First-principles data

## KAgSe [P4/nmm]
DFT-HSE06 results
theoretical direct band gap: 1.37 eV
calculated density: 4.72 g/cm³
decomposition energy (negative if stable): 25 meV/atom
experiment: density 4.84 g/cm³ (PbFCl type, X-ray density, X-ray diffraction)

## orthorhombic VO [Pmmn, no. 59]
HSE06+D3 results
theoretical direct band gap: 3.46 eV
calculated density: 5.88 g/cm³
experiment: VO (rock-salt, Fm-3m): density 5.758 g/cm³ (287 K)